With r2SCAN+rVV10, we obtain for monoclinic P21/c ZrO2 (in-plane lattice fixed to the polar phase's (101) plane at -1% biaxial strain, most stable orientation of this phase) (remark: the monoclinic phase is strongly distorted) a mean Bader charge of Zr of 2.69 e and a mean Bader charge of O of -1.35 e.